Pca2_1 HfO2 (101) slab in vacuum (8 cation layers), polar axis c, with 1 × (3 O replaced by 2 N) on each face per 36 Å² cell, faces named by its polarization as cut by r2SCAN+rVV10 (remark: not checked against measurements; the film left that phase as it relaxed, and what it became depends on the search) => excess stress per surface in the direction of the 5.01 Å cell edge (positive values tensile) -3.51 N/m, half the slab's total excess 2D stress perpendicular to the 5.01 Å lattice vector (tensile positive) 7.13 N/m, magnitude of the excess shear force per unit length per face along the 5.01 Å cell edge 0.02 N/m